First-principles data

DFT-PBE gives orthorhombic WMoO6 (Amm2) (under uniaxial strain of +1.5% in the [010] direction) a low-frequency dielectric constant of 59. DFT-PBEsol predicts that trigonal ScLuO3 (P3m1) has a low-frequency dielectric constant of 21. DFT-PBEsol predicts that Ga4PAs3 (P-4m2) (on the lattice of Al4PAs3) (remark: doubtful) has a low-frequency dielectric constant of 16. DFT-PBE predicts that rhombohedral SrTiO3 (strontium titanium trioxide) (R3m) (+2.25% (11-20) biaxial strain, out-of-plane dimension fixed) (remark: doubtful: the cells may differ in a second way, such as a distortion that only some of them made, so their differences needn't come from the stated change) has a low-frequency dielectric constant of 69. Experimentally, unstrained SrTiO3 (cubic, Pm-3m) has a static permittivity of 310.